At the ωB97M-V//r2SCAN+rVV10 level, HCHO on fluorinated α-Al$_{2}$O$_{3}$(0001) with 15.3 bridging F/nm² (coverage 0.73 per nm², intact) (remark: not checked against measurements) shows an electronic adsorption energy ΔE$_{ads}$, exothermic negative of -0.20 eV.
According to RPBE//rev-vdW-DF2, Ir(C$_{2}$H$_{4}$)$_{2}$(acac)* on Ir(111) (acac: acetylacetonate) (remark: the same calculation in rev-vdW-DF2 missed its lab check) has an adsorbate binding energy (negative = attractive) of 0.33 eV and a formation energy relative to Ir(s), CH$_{4}$(g), H$_{2}$O(g) and H$_{2}$(g) of 12.00 eV.
At the ωB97M-V//r2SCAN+rVV10 level, N2O adsorbed on bare rutile SnO2(110) (coverage 0.78 per nm², intact) (remark: depends on the slab's thickness) shows an electronic adsorption energy ΔE$_{ads}$, exothermic negative of -0.63 eV.
According to rev-vdW-DF2, RuF₄ surface species on a RuAl(100) slab with aluminum termination (remark: this method missed its lab check) has an adsorbate binding energy (negative = attractive) of -8.38 eV and an energy of formation from Ru(s), HF(g) and H$_{2}$(g) of -4.31 eV.
According to rev-vdW-DF2//r2SCAN+rVV10, H$_{2}$S on hydroxylated m-ZrO$_{2}$($\bar{1}$11) (2.3 terminal OH, 2.3 bridging OH, 2.3 H$_{2}$O per nm²) (coverage 0.75 per nm², intact) (remark: not checked against measurements) has an electronic adsorption energy ΔE$_{ads}$, exothermic negative of -0.59 eV.
At the r2SCAN+rVV10 level, bis(1-dimethylamino-2-propoxo)nickel adsorbed on bare Cu(111) (coverage 0.67 per nm², intact) (remark: this method missed its lab check; partly dissociated, with a bond stretched by over 18%) shows an electronic adsorption energy ΔE$_{ads}$, exothermic negative of -2.20 eV.
At the rev-vdW-DF2//r2SCAN+rVV10 level, Mo(NtBu)2(NMe2)2 adsorbed on α-cristobalite SiO2(101) with 4.9 single silanols per nm² (coverage 0.61 per nm², intact) (remark: the same calculation in r2SCAN+rVV10 missed its lab check) shows an electronic adsorption energy ΔE$_{ads}$, exothermic negative of -1.06 eV.
According to rev-vdW-DF2//r2SCAN+rVV10, (3-aminopropyl)triethoxysilane adsorbed on amorphous Si3N4 with 4.3 NH2 and 4.3 NH per nm² (coverage 0.43 per nm², intact) (remark: not checked against measurements; one small patch, and a learned potential made the glass; the surface is metastable, as it has a lower form; a bond of the surface opens) has an electronic adsorption energy ΔE$_{ads}$, exothermic negative of -1.11 eV.
According to r2SCAN+rVV10, MoO$_{2}$Cl$_{2}$ on clean monoclinic HfO$_{2}$($\bar{1}$11) (coverage 0.76 per nm², intact) (remark: not checked against measurements) has an electronic adsorption energy ΔE$_{ads}$, exothermic negative of -3.07 eV.
At the rev-vdW-DF2//r2SCAN+rVV10 level, adsorbed O$_{3}$ on hydroxylated bixbyite-type In$_{2}$O$_{3}$(111), 3.4 bridging OH/nm² (coverage 0.56 per nm², intact) (remark: not checked against measurements) shows an electronic adsorption energy ΔE$_{ads}$, exothermic negative of -0.67 eV.
At the HSE06-D3//r2SCAN+rVV10 level, adsorbed HfCl$_{4}$ on hydroxylated bixbyite-type Y$_{2}$O$_{3}$(111), 3.1 bridging OH/nm² (coverage 0.52 per nm², intact) (remark: not checked against measurements; at best metastable, as a reacted form is lower in r2SCAN+rVV10; a bond of the surface opens) shows an electronic adsorption energy ΔE$_{ads}$, exothermic negative of -3.94 eV.
According to optB88-vdW//rev-vdW-DF2, I2 adsorbed on Si-terminated t-MoSi$_{2}$(112) (remark: the same calculation in rev-vdW-DF2 missed its lab check) has an adsorbate binding energy (negative = attractive) of -1.30 eV and an E$_{f}$ (vs. HI(g), H$_{2}$(g)) of -1.34 eV.